Computed values

r2SCAN predicts that an O atom (bonded to 1 Ga and 3 Zn; 2.62 Å from the defect) at an O vacancy holding one H (charge -1; as H on metal; the missing O was bonded to 1 Ga and 2 Zn; nearest metals Zn at 1.5 Å, Ga at 1.6 Å, Zn at 1.9 Å, Ga at 3.2 Å and Zn at 3.2 Å) in amorphous GaZnO_x (Ga/Zn = 1/2) (remark: not checked against measurements; a learned potential made the glass; metals trap two of the electrons, and in HSE06 such forms are almost never as stable as charge +1; without the cell's charged background, about 0.2 eV higher per unit of positive charge; with the core hole its sign may differ) has an initial-state oxygen 1s core-electron binding energy minus its mean value in the film without defects of -0.42 eV and an O 1s binding energy shift without final-state effects, relative to the same atom in the absence of the defect of -0.09 eV. r2SCAN predicts that polar orthorhombic (Pca21) HfO2 with Y on 12.5% of the cation sites and compensating vacancies on 3.12% of the O sites (clamped to the polar phase's (111) plane at 0% biaxial strain, in its own lowest orientation, one quasi-random Hf28Y4O62 cell) (remark: not checked against measurements) has a ΔE vs. polar Pca21 film of 0.0 meV per formula unit. a mean-field microkinetic model on optB88-vdW//rev-vdW-DF2 (worse than guessing on published processes) gives Cu(111) substrate under thermal ALD of Cu (Cu(dmap)2 dose, then Al(CH3)3) (doses: 10 Pa for 2 s then 100 Pa for 10 s, with 5 s purges, dmap: 1-dimethylamino-2-propoxide) (remark: this model missed its lab check; deposition by the precursor itself is probably false at low temperatures; the precursor already loosens a ligand as it lands; the model has no sink for the precursor's carbon, so any that stays limits growth; unlimited, CVD-like growth from an endless supply of gas, with solid Cu3Al favoured) a net number of Cu atoms deposited per unit area per cycle at 300 °C of 120000 atoms/nm². RPBE at r²SCAN's lattice gives the point defect N_Ga in wurtzite GaN (P63mc) (charge +3, Cs symmetry, local vibrational mode: the highest of 6, mainly a stretch of N-N) an ω_harm of 1053 cm-1. RPBE + harmonic transition-state theory on rescaled rev-vdW-DF2 geometries and vibrations gives outward N diffusion at Al3Ti(110) (Al-terminated) (1.4 N/nm², subsurface (≤ 2.15 Å deep) → surface, most stable site of each) (remark: not checked against measurements) a base-10 logarithm of the rate constant in s⁻¹ at 200 °C of 2.9, a base-10 logarithm of the rate constant in s⁻¹ at 300 °C of 4.6 and a base-10 logarithm of the rate constant in s⁻¹ at 400 °C of 5.8. rev-vdW-DF2 gives Bi_2 on hydroxylated m-HfO2(-111) (2.3 terminal and 2.3 bridging OH groups per nm²) (not reacted with the substrate) (remark: the same calculation in r2SCAN+rVV10 missed its lab check) a flat-lying to heaped or upright conversion energy of 0.39 eV. TASK gives a near-interface As dangling bond with one As, one Ga and one In neighbour and S substituted on the As site, for Al2O3 on As-terminated In0.5Ga0.5As(001) (in In0.5Ga0.5As, 1.3 Å from the lower As-terminated In0.5Ga0.5As(001)/Al2O3 interface (no. 2)) (remark: one site in one model; the same calculation in HSE06 missed its lab check) a Fermi level position above the In0.5Ga0.5As VBM where the stable charge state changes between 0 and -2 of 0.46 eV. HSE06 gives an O vacancy near the interface between monoclinic ZrO2(001) and amorphous SiO2, ZrO2 on top (0.6 Å into the amorphous SiO2 from interface 2, at a site bonded to 1 Si + 1 Zr, Fermi level at the VBM of monoclinic ZrO2, against O2 molecules) (remark: one site in one model; not converged with the cell's size; not checked against measurements) a ΔEf, charge state +2 of -1.93 eV. PBEsol predicts that the band of the Ru-C stretch of C bonded to three C and Ru (mixed with the antisymmetric Ru-C stretch of CH bonded to two C and Ru; one mode per cell) at the reacting site after the step O-H* + Ru(EtCp)2 → O-Ru(EtCp)* + EtCpH on hydroxylated α-Al2O3(0001), with 15.3 bridging OH per nm² (1.4 nm² cell) (remark: such values missed their lab check in r2SCAN+rVV10; the product may have lower forms) has a harmonic vibrational wavenumber ν̃ of 448 cm-1. r²SCAN+rVV10 gives lanthanum- and fluorine-doped Hf0.5Zr0.5O2 in the nonpolar Pbcn o-phase (3.12% of cation sites and 1.56% of anion sites, respectively) (fully relaxed, single Zr16Hf15LaO63F SQS) (remark: not checked against measurements) a relative energy (polar Pca2_1 phase = 0) of 81.9 meV per formula unit. PBEsol ΔSCF on r²SCAN+rVV10 geometries gives an F atom (bonded to Ta; F-Ta 1.87 Å; one of 4 alike) of intact adsorbed TaF5 on hydrogen-passivated Si(100)-2×1 surface with a single H on every dimer atom (coverage = 0.85/nm2) (remark: not checked against measurements; less sure, as electrons probably drifted into a level that the hole pulls down) a core-level F 1s binding-energy shift relative to F bonded to Ta in gaseous TaF5, a mean over 5 such atoms of -2.54 eV. r2SCAN gives a Ga atom (bonded to 5 O; to 4 O without the defect; 3.85 Å from the defect) at interstitial H (charge -1; as a hydroxyl; nearest metals Ga at 2.5 Å, In at 2.7 Å, Ga at 2.8 Å, Ga at 3.0 Å and In at 3.1 Å) in amorphous InGaO_x (In/Ga = 1/2) (remark: not checked against measurements; a learned potential made the glass; metals trap two of the electrons, and in HSE06 such forms are almost never as stable as charge +1; without the cell's charged background, about 0.2 eV higher per unit of positive charge; with the core hole its sign may differ) an initial-state gallium 1s core-electron binding energy minus its mean value in the film without defects of 0.21 eV and a Ga 1s binding energy shift without final-state effects, relative to the same atom in the absence of the defect of -0.07 eV.